First-principles data

According to r²SCAN+SOC, gallium replacing arsenic ($\mathrm{Ga_{As}}$) in La$_{2}$Ir$_{4}$AsP$_{3}$ (#115) (sublattice concentration 1/4) (remark: doubtful: it includes the strain energy of another functional's geometry) has a substitution energy of 0.13 eV. At the GGA-PBEsol level, zinc replacing indium ($\mathrm{Zn_{In}}$) (6-fold site) in In$_{3}$S$_{4}$ (#141) (sublattice concentration 1/12) shows a substitution energy of -0.53 eV. At the OFR2 level, strontium replacing calcium ($\mathrm{Sr_{Ca}}$) in CaCu$_{3}$S$_{3}$ (#148) (sublattice concentration 1/8) (remark: doubtful: it includes the strain energy of another functional's geometry) shows a substitution energy of 0.10 eV. At the TM level, zirconium replacing tantalum ($\mathrm{Zr_{Ta}}$) (site 1 of 4) in Ta$_{5}$Mo$_{3}$ (#107) (sublattice concentration 1/20) (remark: doubtful: it includes the strain energy of another functional's geometry) shows a substitution energy of 0.63 eV. According to r²SCAN+rVV10, Mn substituting for Ga in chalcopyrite CuGaTe2 (I-42d) (1 in 10) has a substitution energy of 0.07 eV. At the HSE level, Al substituting for Ge in La4GeTe3 (Cmmm) (1 in 4) (remark: doubtful: it includes the strain energy of another functional's geometry) shows a substitution energy of 1.83 eV. According to AM05, lithium replacing zinc ($\mathrm{Li_{Zn}}$) in Ru$_{2}$ZnAl$_{3}$ (#123) (sublattice concentration 1/4) (remark: doubtful: it includes the strain energy of another functional's geometry) has a substitution energy of 0.05 eV. According to vdW-DF, aluminum replacing tungsten ($\mathrm{Al_{W}}$) in D019 WIr$_{3}$ (sublattice concentration 1/6) (remark: doubtful: it includes the strain energy of another functional's geometry) has a substitution energy of -1.08 eV. According to LDA, Ge substituting for Al in H6AlO4I (C2/c) (1 in 4) (remark: doubtful: it includes the strain energy of another functional's geometry) has a substitution energy of 6.20 eV. At the PET-OMat-S (machine-learned potential) level, scandium replacing tantalum ($\mathrm{Sc_{Ta}}$) in TaNb$_{2}$MoS$_{8}$ (#187) (sublattice concentration 1/4) (remark: doubtful: it includes the strain energy of another functional's geometry) shows a substitution energy of -0.22 eV. According to r²SCAN, tin replacing antimony ($\mathrm{Sn_{Sb}}$) in SrCu$_{2}$AsSb (#129) (sublattice concentration 1/8) has a substitution energy of 0.68 eV. At the r²SCAN+rVV10 level, antimony replacing selenium ($\mathrm{Sb_{Se}}$) (site 4 of 4) in 4M-yttrium selenide fluoride (sublattice concentration 1/16) shows a substitution energy of 3.79 eV. According to r²SCAN, chlorine replacing oxygen ($\mathrm{Cl_{O}}$) (4-fold site) in calcium iridate (#63) (sublattice concentration 1/18) has a substitution energy of 2.73 eV. According to r²SCAN, cadmium replacing magnesium ($\mathrm{Cd_{Mg}}$) in MgHfIr$_{2}$ (#123) (sublattice concentration 1/8) has a substitution energy of 1.12 eV. At the PET-OMat-S (machine-learned potential) level, phosphorus replacing sulfur ($\mathrm{P_{S}}$) (next to 2 Hf and 1 V) in Hf$_{2}$ZrVS$_{8}$ (#10) (sublattice concentration 1/16) (remark: doubtful: it includes the strain energy of another functional's geometry) shows a substitution energy of 1.64 eV. At the GGA-PBEsol level, palladium replacing germanium ($\mathrm{Pd_{Ge}}$) in thortveitite-type scandium digermanate (#12) (sublattice concentration 1/6) (remark: doubtful: two programs disagree under PBEsol) shows a substitution energy of 5.86 eV. According to HSE, cadmium replacing tin ($\mathrm{Cd_{Sn}}$) (next to 3 Cu and 3 Ni) in Ni$_{2}$AuCuSn$_{4}$ (#164) (sublattice concentration 1/16) has a substitution energy of 0.63 eV. According to rVV10, niobium replacing hafnium ($\mathrm{Nb_{Hf}}$) (site 1 of 2) in Hf$_{2}$ZrTaS$_{8}$ (#10) (sublattice concentration 1/4) has a substitution energy of 1.89 eV. At the r²SCAN level, copper replacing ruthenium ($\mathrm{Cu_{Ru}}$) in marcasite-type ruthenium dinitride (sublattice concentration 1/8) shows a substitution energy of 0.85 eV. According to HSE, carbon replacing nitrogen ($\mathrm{C_{N}}$) in Ga$_{4}$NAs$_{2}$Sb (#121) (sublattice concentration 1/4) (remark: doubtful: it includes the strain energy of another functional's geometry) has a substitution energy of 2.18 eV. At the MS2 level, vanadium replacing tantalum in M'-lutetium orthotantalate (sublattice concentration 1/4) (remark: doubtful: it includes the strain energy of another functional's geometry) shows a substitution energy of 2.18 eV. At the GGA-PBEsol level, lutetium replacing zirconium ($\mathrm{Lu_{Zr}}$) in cubic zirconium trialuminide (sublattice concentration 1/8) shows a substitution energy of 0.18 eV. According to HSE, ruthenium replacing antimony ($\mathrm{Ru_{Sb}}$) in permingeatite (Cu$_{3}$SbSe$_{4}$) (sublattice concentration 1/4) has a substitution energy of 0.93 eV. At the r²SCAN level, copper replacing silver ($\mathrm{Cu_{Ag}}$) in SrMg$_{9}$Ag$_{2}$ (#191) (sublattice concentration 1/12) shows a substitution energy of 0.32 eV. According to rev-vdW-DF2, cadmium replacing gallium ($\mathrm{Cd_{Ga}}$) (site 3 of 6) in Ga$_{6}$TeSe$_{2}$S$_{3}$ (#156) (sublattice concentration 1/18) has a substitution energy of 0.74 eV. According to GGA-PBEsol, zinc replacing aluminum ($\mathrm{Zn_{Al}}$) (next to 6 Al, 2 Nb, 2 Ti and 2 W) in TiNbWAl$_{5}$ (#123) (sublattice concentration 1/20) has a substitution energy of 0.16 eV. According to r²SCAN+D3(BJ)-ATM+SOC, sodium replacing yttrium ($\mathrm{Na_{Y}}$) in AlB2-type yttrium diboride (sublattice concentration 1/8) has a substitution energy of 2.98 eV. According to HSE, lithium replacing zinc ($\mathrm{Li_{Zn}}$) (next to 4 Ta and 8 Zn) in TaCuZn$_{2}$ (#99) (sublattice concentration 1/16) has a substitution energy of 0.50 eV. At the HSE level, niobium replacing zirconium ($\mathrm{Nb_{Zr}}$) in ZrWO$_{4}$ (#141) (sublattice concentration 1/4) (remark: doubtful: it includes the strain energy of another functional's geometry) shows a substitution energy of 3.74 eV. According to HSE, zirconium replacing scandium ($\mathrm{Zr_{Sc}}$) (11-fold site) in Sc$_{6}$RuP$_{2}$ (#157) (sublattice concentration 1/18) has a substitution energy of -0.42 eV. According to rVV10, arsenic replacing selenium ($\mathrm{As_{Se}}$) (site 1 of 5) in ordered GeS$_{0.125}$Se$_{0.875}$ (#8) (sublattice concentration 1/14) has a substitution energy of 1.35 eV. At the PET-OMAD-S (machine-learned potential) level, cadmium replacing indium ($\mathrm{Cd_{In}}$) in InAu$_{5}$Sb$_{2}$ (#11) (sublattice concentration 1/4) shows a substitution energy of 0.20 eV.